Calculated properties

Calculations on the LaCoNi4 (100) surface in Cmmm with r2SCAN yield a γ_surf of 1.84 J/m².

With r2SCAN+U, we obtain for BaCoP2O7 in P-1 a transport spin polarization for the optimal current direction of 0.00 %, a maximum altermagnetic splitting ΔE_max of 0.00 eV and a mean altermagnetic band splitting of 0.000 eV.